Within MACE-MPA-0 (machine-learned potential), ZrMoN₂ (P4/mmm) is found to have a modulus of rigidity (Hill average) of 91.30 GPa, a Young's modulus (Voigt–Reuss–Hill average) of 247.3 GPa, a single-crystal elastic constant C11 of 395.7 GPa, a single-crystal elastic constant C12 of 289.7 GPa, a single-crystal elastic constant C13 of 155.2 GPa and a single-crystal elastic constant C33 of 552.9 GPa. ordered Hf₀.₂₅Zr₀.₇₅N (C2/m) was studied in PET-OMat-S (machine-learned potential), where its modulus of rigidity (Hill average) equals 130.3 GPa and its Young's modulus (Voigt–Reuss–Hill average) equals 331.0 GPa. wurtzite AlP (P63mc) was studied in PBE, where its modulus of rigidity (Hill average) equals 46.82 GPa, its Young's modulus (Voigt–Reuss–Hill average) equals 118.0 GPa, its single-crystal elastic constant C11 equals 150.9 GPa, its single-crystal elastic constant C12 equals 54.71 GPa and its single-crystal elastic constant C13 equals 39.36 GPa. HfNbN₂ (P6̄m2) was studied in MACE-MPA-0 (machine-learned potential), where its modulus of rigidity (Hill average) equals 165.4 GPa, its Young's modulus (Voigt–Reuss–Hill average) equals 421.9 GPa, its single-crystal elastic constant C11 equals 538.9 GPa, its single-crystal elastic constant C12 equals 189.5 GPa, its single-crystal elastic constant C13 equals 210.9 GPa and its single-crystal elastic constant C33 equals 514.2 GPa.